Calculated properties

Task: estimate the ωB97M-V//r2SCAN+rVV10 with a CCSD(T) cluster correction result for the reaction N-H* + Si2Cl6 → N-Si(SiCl3)Cl2* + HCl (first ligand exchange; SiCl3 = trichlorosilyl) on β-Si3N4(0001), surface coverage 6.0 NH2 nm⁻² and 6.0 NH nm⁻² (A = 1.50 nm² per surface cell) (remark: r2SCAN+rVV10 missed its lab check on barriers).
Answer: barrier height referenced to the adsorbed state 0.57 eV and TS energy vs. separated reactants -0.18 eV

Task: estimate the r2SCAN+rVV10 result for the reaction O-InMe2* + O3 → O-InMe(OOOMe)* (oxidant's insertion; following O-H* + InMe3 → O-InMe2* + CH4; the grafted In is bonded to one O and one OH of the surface) on α-cristobalite SiO2(101) with 4.9 Q3 silanols (single Si-OH) per nm² (A = 1.63 nm² per surface cell) (remark: not checked against measurements; one determinant describes ozone poorly; the surface has already gained unpaired spins).
Answer: barrier height referenced to the adsorbed state 0.04 eV

Q: What does r2SCAN+rVV10 give for the reaction Ge-H* + aniline → Ge-NHPh* + H2 on Si0.5Ge0.5(100), with OH on each dimer's Si and H on its Ge, on alternate sides of the row (A = 1.22 nm² per cell) (remark: this method missed its lab check on barriers; one random arrangement of the alloy)?
A: The surface reaction barrier starting from the adsorbed state is 1.75 eV and the apparent activation energy relative to the separated reactants is 0.99 eV.

Task: estimate the r2SCAN+rVV10 result for the reaction CoCp(CO)2 → Co(CO)2* + C5H5* (CoCp(CO)2 = dicarbonyl(cyclopentadienyl)cobalt) on a-Al2O3 (7.2 OH/nm²) (A = 1.11 nm² per cell) (remark: this method missed its lab check on barriers; a higher saddle may lie on the way; includes a surface proton's move; one patch of a glass that a learned potential made; other bonds change too; the saddle covers only part of the step; the slab has a lower form).
Answer: surface reaction barrier starting from the adsorbed state 2.23 eV

Q: What does r2SCAN+rVV10 give for the etch step (*Si)(*SiH)2SiH + HF(g) + H2O(g) → (*Si)(*SiH)SiHF + *SiH2 + H2O(g) (HF breaking the Si-Si chain bond, with H2O as the proton's relay) on H-Si(110) surface with each top Si atom singly terminated (simulation cell of 1.25 nm²) (remark: this method missed its lab check on barriers; a lower path may exist)?
A: The E_act (adsorbed reactants → TS) is 1.96 eV, the E_TS (relative to separated reactants) is 1.24 eV and the reverse activation energy relative to the adsorbed products is 1.65 eV.

Task: estimate the HSE06-D3(BJ)//r2SCAN+rVV10 result for the etch step (*Ge)3GeH + H2O(g) + NH3(g) → (*Ge)3Ge(OH) + H2(g) + NH3(g) (H2O replacing H, with NH3 as the proton's relay) on Ge(111), with one H on each top Ge atom (1.25 nm² cell) (remark: r2SCAN+rVV10 missed its lab check on barriers).
Answer: E_act (adsorbed reactants → TS) 1.45 eV, E_TS (relative to separated reactants) 0.90 eV and reverse activation energy relative to the adsorbed products 1.11 eV

Task: estimate the HSE06-D3(BJ)//r2SCAN+rVV10 result for the reaction O-H* + SiMe3(NEt2) → O-SiMe3* + HNEt2 (first ligand exchange) on hydroxylated monoclinic HfO2(-111), with 2.3 terminal OH and 2.3 bridging OH per nm² (1.31 nm² cell) (remark: r2SCAN+rVV10 missed its lab check on barriers; a lower path may exist).
Answer: barrier height referenced to the adsorbed state 0.86 eV, TS energy vs. separated reactants -0.34 eV, reverse activation energy from the adsorbed products 1.17 eV and ΔE‡_overall, largest rise from any state to a subsequent one, desorption step included 0.86 eV